First-principles data

Task: estimate the GGA-PBEsol result for Hf2Nb2C3 (C2/m, no. 12).
Answer: density 10.45 g/cm³, energy above competing phases -2 meV/atom and states at Fermi level 0.31 per eV per atom

Task: estimate the r2SCAN+U result for LiPbCoO4 (Imma, no. 74).
Answer: density 6.90 g/cm³ and energy above competing phases 58 meV/atom

Q: What does r²SCAN give for Cu2InBSe4 (I-4, no. 82)?
A: The density is 5.73 g/cm³, the energy above competing phases is 51 meV/atom and the cohesive energy is 3.66 eV/atom.

Task: estimate the r²SCAN result for Sr3Mg2In9 (Immm, no. 71).
Answer: density 5.79 g/cm³, energy above competing phases 13 meV/atom, cohesive energy 2.61 eV/atom and states at Fermi level 0.40 per eV per atom

Task: estimate the r²SCAN result for Nb5W4 (I4/mmm, no. 139).
Answer: density 13.08 g/cm³, energy above competing phases 22 meV/atom, cohesive energy 7.14 eV/atom and states at Fermi level 0.73 per eV per atom

Q: What does r²SCAN give for VNiAs (Pnma, no. 62)?
A: The density is 7.72 g/cm³, the energy above competing phases is -23 meV/atom, the cohesive energy is 4.55 eV/atom and the states at Fermi level is 0.41 per eV per atom.

Q: What does r²SCAN give for La2(CN2)3 (C2/m, no. 12)?
A: The density is 4.00 g/cm³ and the cohesive energy is 6.33 eV/atom.

Q: What does r²SCAN give for Sr2Mn2O5 (Pbam, no. 55)?
A: The density is 5.40 g/cm³, the energy above competing phases is -24 meV/atom and the cohesive energy is 5.33 eV/atom.

Q: What does r²SCAN give for HfTeO5 (C2/c)?
A: The density is 7.34 g/cm³, the energy above competing phases is -24 meV/atom and the cohesive energy is 5.45 eV/atom.

Task: estimate the r2SCAN+rVV10 result for double perovskite Ba2CaTeO6.
Answer: density 6.08 g/cm³, energy above competing phases -99 meV/atom and cohesive energy 5.34 eV/atom
As measured, Ba2CaTeO6 (Fm-3m) has a density of 6.04 g/cm³ (perovskite-type, X-ray density).

Task: estimate the r²SCAN result for Sc2Te (P4/nmm, no. 129).
Answer: density 5.28 g/cm³, cohesive energy 4.33 eV/atom and states at Fermi level 0.537 per eV per atom

Q: What does r²SCAN give for ordered RhGa0.5Al0.5 (Fm-3m, no. 225)?
A: The density is 9.41 g/cm³, the energy above competing phases is 2 meV/atom, the cohesive energy is 5.27 eV/atom and the states at Fermi level is 0.25 per eV per atom.

Task: estimate the r2SCAN+rVV10 result for AgZn2InS4 (I-42m, no. 121).
Answer: density 4.63 g/cm³, energy above competing phases 17 meV/atom and cohesive energy 3.42 eV/atom

Q: What does r2SCAN+U give for MoO3 (Ama2, no. 40)?
A: The density is 3.76 g/cm³ and the energy above competing phases is 69 meV/atom.
Measurements on MoO3 (Pnma) find a density of 4.69 g/cm³ (298 K).

Q: What does r²SCAN give for Y2SiS (I4_1/amd, no. 141)?
A: The density is 4.24 g/cm³, the energy above competing phases is 17 meV/atom, the cohesive energy is 5.58 eV/atom and the states at Fermi level is 0.15 per eV per atom.

Q: What does GGA-PBEsol give for MgRu2Sb (Fm-3m, no. 225)?
A: The density is 9.56 g/cm³, the energy above competing phases is 40 meV/atom and the states at Fermi level is 0.47 per eV per atom.